Crystal, Space group, System, Method, Remark, Result
M-phase (P21/c) ZrO2 (001) film with 4 layers of metal ions and vacuum on both sides, -, with 2 H2O taken up on each face per 27 Å² cell, r2SCAN+rVV10, not checked against measurements, average bond distance in metal layer 1 counting inward from the surface (mean of top and bottom) 2.148 Å; average bond distance in metal layer 2 counting inward from the surface (mean of top and bottom) 2.140 Å
bcc molybdenum, -, -, r2SCAN + Boltzmann transport, -, EMFP at 295 K (ρλ product / phonon-limited resistivity) 11.8 nm; current-weighted electron MFP at 295 K 13.5 nm
tetragonal Sn2CuLi2, I4_1/amd, r2SCAN structure, r2SCAN + SOC + Boltzmann transport with a constant mean free path, the same calculation in r2SCAN missed its lab check, Hall carrier density at 295 K from the absolute value of the average Hall coefficient 1.26 ×10²² cm⁻³; μH/λ at 295 K (mean free path λ in nm) 2.79 cm² V⁻¹ s⁻¹
amorphous InGaZnO4 (cooled at 270 K/ps), -, "Ga atom (bonded to 4 O; 3.21 Å from the defect) at an O vacancy holding one H (charge -1; as H on metal; the missing O was bonded to 2 In and 1 Ga; nearest metals Zn at 1.5 Å, In at 1.9 Å, Zn at 2.1 Å, Zn at 2.6 Å and Ga at 3.0 Å)", DFT (r2SCAN), "not checked against measurements; a learned potential made the glass; metals trap two of the electrons, and in HSE06 such forms are almost never as stable as charge +1; includes a lasting rearrangement of the glass; without the cell's charged background, about 0.2 eV higher per unit of positive charge; with the core hole its sign may differ", initial-state Ga 1s binding energy relative to the average for gallium in the defect-free film 0.10 eV; defect-induced initial-state shift in the Ga 1s binding energy of the same atom -0.01 eV
α-SiO2(0001) (quartz) with 9.7 geminal Si–OH groups per nm², -, "Cl atom (bonded to Al; one of 3 alike) of intact adsorbed AlCl3, coverage 0.70 per nm²", r2SCAN on r2SCAN+rVV10 geometries, -, "ground-state QTAIM charge of Cl -0.80 e; Cl Bader charge (core-hole state, incl. hole charge) 0.03 e; Bader electrons gained by the adsorbate upon core-hole creation (overestimates the charge transfer) 0.07; full span of initial-state Cl 2p3/2 XPS shifts within the set of like atoms (highest − lowest) 0.38 eV"
zinc-blende BP, F-43m, "interstitial H, charge -1, no free-carrier scattering", HSE06 (partly with r2SCAN force constants) + T-matrix and Boltzmann transport, "the same calculation in r2SCAN missed its lab check on dopants that give free carriers; from a small supercell, whose images affect the defect strongly", "κL at 300 K with 1 × 10¹⁷ defects/cm³ 535 W m⁻¹ K⁻¹; lattice thermal conductivity (LTC) with 1 × 10^18 defects/cm^3 at T = 300 K 525 W m⁻¹ K⁻¹; kL (300 K, defect conc. 1e19 cm⁻³) 468 W m⁻¹ K⁻¹; lattice contribution to the thermal conductivity at 300 K with 1 × 10²⁰ defects per cm³ 324 W m⁻¹ K⁻¹; lattice thermal conductivity κL (300 K, 1e21 defects/cm³) 175 W m⁻¹ K⁻¹"
cubic rhodium silicide, P2_13, "isolated [111] nanowire with a diameter of 0.45 nm, made, 10 atoms per repeat, as Rh5Si5, 300 K, current along the wire", PBEsol on rescaled r2SCAN geometries, not checked against measurements; partly reconstructed from the ideal cut; very sensitive to the Fermi level, ballistic Landauer conductance 1.27 G₀; specific ballistic conductance Gb/A 0.626 ×10¹⁵ S/m²; per-area ballistic conductance ratio (G/A)/(G/A)_bulk 6.10; conductivity normalised by its bulk value at the same constant τ 7.20
amorphous Al2O3 surface with 7.2 OH groups per nm² after bis(tert-butylimido)bis(dimethylamido)molybdenum reacts with O-H* to form O-Mo(NtBu)2(NMe2)* and release dimethylamine, -, "H2 adsorbed, 2.22 nm² cell, gas at 10 Pa", transition-state theory on HSE06-D3(BJ)//r2SCAN+rVV10, not checked against measurements; one patch of a glass that a learned potential made; the precursor's own reaction is doubtful; the slab has a lower form, "log10(equilibrium coverage) of the molecularly adsorbed species at 250 °C, as a fraction of sites and with reactions neglected -7.7"
reaction SnCl2I2(g) + e⁻ → SnCl2I(g) + I⁻(g), -, -, B2GP-PLYP-D3(BJ)//ωB97X-D3(BJ), not checked against measurements, thermochemical reaction threshold ΔE(0 K) -0.53 eV
monoclinic Pd5As, C2/m, "r2SCAN structure, axes a < b < c", DFT-PBEsol, -, vF (Fermi-surface average) 3.65 ×10⁵ m/s
surface decomposition of AlHCl2* to AlHCl* + Cl* on the Al termination of θ-CuAl2(001), -, -, RPBE//rev-vdW-DF2, this method puts whole depositions too far uphill, reaction energy for separately adsorbed reactants and products -0.04 eV
solid C3H9B (SMILES CB(C)C), -, "molecular crystal, space group C2/c, 4 formula units per primitive cell", PBE0-D4//rev-vdW-DF2, "the same calculation in rev-vdW-DF2 missed its lab check on differences between like compounds; melting and decomposition are ignored; the volume may be wrong, to judge by measurements", base-10 logarithm of the vapor pressure in Pa at -175 °C -1.6; base-10 logarithm of the vapor pressure in Pa at -125 °C 3.6; base-10 logarithm of the vapor pressure in Pa at -75 °C 6.1; base-10 logarithm of the vapor pressure in Pa at 25 °C 8.5; equilibrium sublimation temperature at p = 1 Torr 129 K
orthorhombic Hf0.5Zr0.5O2 between W(001) electrodes with 6.0 more O per nm², -, W atom (bonded to 1 O at 2.09 Å and 10 W at 2.73 to 3.23 Å; bonded to the added O; 3.1 Å into the electrode from the electrode's outer plane that the polarization points towards) at interstitial O (3.0 Å into the electrode from the electrode's outer plane that the polarization points towards) in a stack, r2SCAN ΔSCF, "atoms' shifts narrowly missed their lab check; one small model of the interface; the stack has a lower, rebuilt form", W 4f BE shift vs. the same atom without the defect 0.31 eV
aqueous cleavage of the Si-O bond of SiF3-OAs(OH)2 (a cluster model of arsenic-doped oxide) by acid hydrolysis with H3O⁺, -, "3 further explicit waters, etchant at 1 mol/L, associative path", LC-ωPBE-D3(BJ)/SMD//B3LYP-D4, "this method missed its lab check; in ωB97M-V/SMD it lies below a neighboring minimum, so is no barrier from that side; probably too high, as the hydronium must stay beside the bond", free energy of the H-transfer transition state TS3 relative to the isolated reactants at 25 °C 43.8 kJ/mol
an isolated pair of neutral Cu and Ta atoms, -, "lowest electronic state found, relative to the separate atoms", scalar-relativistic MP2, "not checked against measurements; lacks spin-orbit coupling, which matters here; less sure, as one determinant describes the pair poorly", interaction potential at an internuclear distance of 1 Å 141.6 eV; interaction potential at an internuclear distance of 1.1 Å 85.85 eV; interaction potential at an internuclear distance of 1.2 Å 52.09 eV; interaction potential at an internuclear distance of 1.3 Å 31.45 eV; interaction potential at an internuclear distance of 1.4 Å 18.94 eV
TiSi2, Fddd, "Rh migration by the vacancy mechanism, on Ti's site, paired with a vacancy of Ti, axes a < b < c", DFT (r2SCAN), -, q_Bader(Rh) at the transition state -0.91 e; local magnetic moment on Rh in the transition state 0.0 Bohr magnetons; saddle-point relaxation volume 2.5 Å^3; nearest rhodium-silicon distance at the transition state 2.45 Å; nearest rhodium-titanium distance at the transition state 3.11 Å
zinc-blende cadmium sulfide, F-43m, interstitial Si atom, DD-RSH-CAM, a lower state may be missing; a further charge may be stable; this method missed its lab check, lowest charge state that is stable 0.00 e
amorphous oxide with a metal composition of In:Ga:Zn = 4:1:1, -, "O atom (bonded to 2 In and 1 Ga; 1.80 Å from the defect) at interstitial H (charge +1; as a hydroxyl; nearest metals Zn at 2.5 Å, In at 2.6 Å, Ga at 2.6 Å, In at 2.7 Å and In at 3.0 Å)", DFT (r2SCAN), "not checked against measurements; a learned potential made the glass; without the cell's charged background, about 0.2 eV higher per unit of positive charge; with the core hole its sign may differ", initial-state O 1s binding energy relative to the average for oxygen in the defect-free film -0.24 eV; defect-induced initial-state shift in the O 1s binding energy of the same atom -0.26 eV
gas-phase dissociation SnH3(NHtBu) → SnH2(NHtBu) + H, -, -, PBE0-D3(BJ)//ωB97X-D3(BJ), not checked against measurements, BDE(0 K) 2.90 eV
amorphous TiO2 surface bearing 4.1 OH groups per nm², -, "HfCl4 adsorbed on a full inhibitor layer of (dimethylamino)trimethylsilane (bound by SiMe3(NMe2) + H* → SiC3H9* + C2H7N; 3.4 per nm²), less one molecule per cell,, 1.46 nm² cell", HSE06-D3(BJ)//r2SCAN+rVV10, not checked against measurements; includes a rearrangement of the surface; one patch of a glass that a learned potential made, "molecular adsorption energy, E(surface + molecule) − E(surface) − E(molecule) -1.93 eV"
orthorhombic TlAu5K3, Imma, "r2SCAN structure, axes a < c < b", r2SCAN + Boltzmann transport with a constant mean free path, this method missed its lab check, ordinary Hall effect (OHE) coefficient in a weak a-axis magnetic field at 295 K (negative for electrons) -12.7 ×10⁻¹⁰ m³/C; ordinary low-field Hall coefficient RH for B ∥ b at 295 K (negative for electrons) -12.9 ×10⁻¹⁰ m³/C; normal Hall coefficient at 295 K in a weak magnetic field parallel to c (negative for n-type conduction) -2.44 ×10⁻¹⁰ m³/C; direction-averaged ordinary low-field Hall coefficient RH at 295 K (negative for electrons) -9.36 ×10⁻¹⁰ m³/C
gaseous Ga(NHMe)3, -, -, PBE0-D3(BJ), -, permanent dipole moment 0.62 D; HOMO energy level -6.08 eV; calculated HOMO-LUMO energy gap 5.73 eV; ZPE 423.6 kJ/mol; standard molar entropy at 298 K 451 J/(mol K); wavenumber of the strongest IR-active mode in the harmonic approximation 2992 cm-1
In2O3 (Ia-3) with Nb on 6.25% of the In sites (1.9×10²¹ cm⁻³), -, "periodic array of neutral dopants, site beside 6 O, at the undoped r2SCAN lattice, site symmetry 2, no spin-orbit coupling", TASK on r2SCAN geometries, "not checked against measurements; another form is close in energy, and other methods may prefer it; the Fermi level is uncertain", Fermi level relative to the conduction band minimum 1.417 eV
gaseous W(PF3), -, name: (trifluorophosphine)tungsten, ωB97X-D3(BJ), a ground state's spin is unsure, vibrational zero-point energy 0.266 eV; lowest harmonic frequency 82 cm-1; highest harmonic vibrational frequency 890 cm-1
transfer of SiH2 from adsorbed cyclo[C(CH3)(SiH2)CHCHCHCH] to the Si-terminated (011) face of PtSi (axis order b < a < c) to leave an adsorbed MeCp ligand, -, -, harmonic transition-state theory on RPBE//rev-vdW-DF2, -, "log10 kf(200 °C) in s⁻¹ 4.2; log10 kf(300 °C) in s⁻¹ 6.0; log10 kf(400 °C) in s⁻¹ 7.2; log10 of the reverse rate constant in s⁻¹ at 300 °C, per site at unit coverages 6.3"
gas-phase oxidative-addition TS for RhCl(CO) + H2 → RhH2Cl(CO), -, triplet path, ωB97X-D3(BJ), -, magnitude of the imaginary wavenumber 577 cm-1; net charge of the first reactant fragment from Hirshfeld population analysis 0.10 e; net spin population (α − β) on the first reactant moiety 1.66
the reaction Ru(tmm)(CO)2* → Ru(CO)2* + tmm* on Ru/Si-terminated CsCl-type RuSi(110), -, tmm: trimethylenemethane, harmonic transition-state theory on rev-vdW-DF2, "this method missed its lab check on barriers; close to its periodic image, so may depend on the cell's size", "log10 kf(200 °C) in s⁻¹ -0.3; log10 kf(300 °C) in s⁻¹ 2.1; log10 kf(400 °C) in s⁻¹ 3.8; log10 of the reverse rate constant in s⁻¹ at 300 °C, per site at unit coverages 3.2"
cubic indium arsenide, F-43m, "shear displacement of 1/6[11-2] across the (111) slip plane, in the glide set, under 3% tensile strain along the plane's normal, counting the work against that constant stress", PBEsol on r2SCAN geometries, not checked against measurements, "unstable stacking energy, atoms relaxed only perpendicular to the fault plane 931 mJ/m²; γ-surface energy at the full slip vector, atoms relaxed only perpendicular to the slip plane 31.5 mJ/m²"
H-covered Si(001)-2×1 with unrebonded SB steps, -, "reaction H* + H* → H2(g) (recombinative desorption) at two neighbouring atoms of a step's edge (Ge-H and Ge-H), 4.73 nm² cell", rev-vdW-DF2//r2SCAN+rVV10, "not checked against measurements; a state with two lone dangling bonds may have a lower, spin-polarized form; its electronic state is in doubt", reaction energy to the separated products 1.63 eV
"a stack of MoS2, MoS2 and WS2 (bottom to top) in AbA CaC AbA stacking", -, "sites lettered from the bottom, anions in capitals, strained to a common lattice", DFT (LDA), not checked against measurements, perpendicular separation of neighbouring atomic planes across the gap between layers 1 and 2 from the bottom 2.894 Å; perpendicular separation of neighbouring atomic planes across the gap between layers 2 and 3 from the bottom 2.926 Å
baddeleyite-type hafnium oxide, -, "Na-for-Hf substitution, net spin 2 μB at charge +1 and 1 μB at charge 0", hybrid DFT (HSE06), "the same atoms are lower as another defect; from an extrapolated curve; such barriers missed their lab check, and real ones can be far lower", electron capture barrier from Marcus theory (initial charge state +1) 2.41 eV
first transition state in the aqueous cleavage of the Si-Si bond of Si(SiH3)2F-SiH3 (a cluster model of silicon) by HF, -, "3 further explicit waters, etchant at 1 mol/L, associative path; at this point: Si-F forms and H transfer", ωB97M-V/SMD//B3LYP-D4, -, Wiberg bond index (WBI) for the Si-Si bond to the departing group 0.97; charge of the central Si in Knizia's intrinsic atomic orbital scheme 0.57 e; q_IAO(leaving Si) 0.39 e; Wiberg bond index of the forming Si–F bond 0.14